According to HSE06+D3(BJ), a free-standing 2D crystal of AgSb2F12 (space group P-1, No. 2) (1 layer) has a density of states within about 0.2 eV of the Fermi level of 0.259 states/eV per atom. According to DFT (r2SCAN), the (010) RhCoAs2 surface (space group P21/m, No. 11) (7.0 Å film) (remark: doubtful) has a density of states within about 0.2 eV of the Fermi level of 0.618 states/eV per atom. According to DFT-PBEsol, the (010) RuMoGe4 surface (space group P21/m, No. 11) (7.0 Å film) has a density of states within about 0.2 eV of the Fermi level of 0.411 states/eV per atom. According to hybrid DFT (HSE06), the (0001) AlFe2 surface (space group P-3m1, No. 164) (10.2 Å film) has a density of states within about 0.2 eV of the Fermi level of 0.298 states/eV per atom, a spin polarisation near the Fermi level of -0.08 % and a largest spin moment on one atom of 2.938 μB. At the DFT (r2SCAN) level, the (110) RhZr3N surface (space group Cmcm, No. 63) (9.4 Å film) shows a density of states within about 0.2 eV of the Fermi level of 0.813 states/eV per atom. According to DFT (r2SCAN), the (100) Au3Yb surface (space group Pmmn, No. 59) (4.9 Å film) (remark: doubtful) has a density of states within about 0.2 eV of the Fermi level of 3.463 states/eV per atom. At the DFT (r2SCAN) level, the (101) ZnRu2O6 surface (space group P42/mnm, No. 136) (8.1 Å film) shows a density of states within about 0.2 eV of the Fermi level of 0.495 states/eV per atom. At the WC level, the (001) surface of V3Ru (space group Cmcm) (4.2 Å film) shows a density of states within about 0.2 eV of the Fermi level of 1.495 states/eV per atom. According to r2SCAN+SOC, the (100) SnCuAuAg surface (space group P21/m, No. 11) (10.2 Å film) (remark: doubtful) has a density of states within about 0.2 eV of the Fermi level of 0.393 states/eV per atom. At the HSE12s level, the (001) IrLaCa2 surface (space group Pnma, No. 62) (9.8 Å film) shows a density of states within about 0.2 eV of the Fermi level of 0.607 states/eV per atom. At the mBEEF level, Ru3NbGe2 (space group P4/mmm, No. 123) shows a density of states within about 0.2 eV of the Fermi level of 0.545 states/eV per atom. At the DFT (r2SCAN) level, the (010) Ni5Mn surface (space group Cmmm, No. 65) (20.9 Å film) shows a density of states within about 0.2 eV of the Fermi level of 0.738 states/eV per atom, a spin polarisation near the Fermi level of -63.75 % and a largest spin moment on one atom of 3.612 μB. According to DFT (r2SCAN), CrMnRuAs (space group F-43m) has a density of states within about 0.2 eV of the Fermi level of 0.446 states/eV per atom, a mean Fermi velocity of 3.010 10⁵ m/s, a spin polarisation near the Fermi level of 75.79 % and a largest spin moment on one atom of 3.885 μB. According to DFT-PBEsol, a slab cut parallel to the (101) plane of Ru2LaSb2 (about 8 Å thick (on the ordered crystal's own axes), with P for the outermost Sb) has a density of states within about 0.2 eV of the Fermi level of 0.937 states/eV per atom. According to hybrid DFT (HSE06), the (110) In4NiSr surface (space group Cmcm, No. 63) (12.9 Å film) has a density of states within about 0.2 eV of the Fermi level of 0.342 states/eV per atom. At the r2SCAN+SOC level, IrRhZnAl (space group F-43m) shows a density of states within about 0.2 eV of the Fermi level of 0.245 states/eV per atom and a mean Fermi velocity of 9.071 10⁵ m/s. At the r2SCAN+SOC level, the (110) surface of Ti2TaMo3 (space group P4mm) (4.4 Å film) shows a density of states within about 0.2 eV of the Fermi level of 1.252 states/eV per atom. According to r2SCAN-L, the (001) Zn2PdBa surface (space group Cmcm, No. 63) (11.3 Å film) has a density of states within about 0.2 eV of the Fermi level of 0.482 states/eV per atom. At the v2-sregTM level, the (100) CoMn surface (space group Pmma, No. 51) (11.6 Å film) shows a density of states within about 0.2 eV of the Fermi level of 1.212 states/eV per atom. At the hybrid DFT (HSE06) level, In2Ga2PSb3 (space group R-3m) shows a density of states within about 0.2 eV of the Fermi level of 0.446 states/eV per atom. According to DFT-PBEsol, the (11-20) surface of ZrIrAs (space group P-6m2) (8.7 Å film) has a density of states within about 0.2 eV of the Fermi level of 0.554 states/eV per atom. According to hybrid DFT (HSE06), the (10-10) InNiLa surface (space group P-62m, No. 189) (6.4 Å film) has a density of states within about 0.2 eV of the Fermi level of 0.490 states/eV per atom. According to DFT-PBEsol, a slab cut parallel to the (110) plane of Zr4NS (about 8 Å thick ({100} on the underlying tetragonal axes)) has a density of states within about 0.2 eV of the Fermi level of 0.980 states/eV per atom. At the HSE12 level, the (100) AlPt2CaSi surface (space group P4/nmm, No. 129) (8.3 Å film) shows a density of states within about 0.2 eV of the Fermi level of 0.328 states/eV per atom.